First-principles data

| crystal | symmetry | system | functional | net spin on all the Ge atoms [electrons] | net spin on all the Mo atoms [electrons] |
|---|---|---|---|---|---|
| diamond-cubic germanium | Fd$\bar{3}$m | substitutional Mo ($\mathrm{Mo_{Ge}}$), at the experimental lattice, charge 0, S = 1, approximate Td symmetry | DD-PBE0 on HSE06 geometries | 0.20 | 1.80 |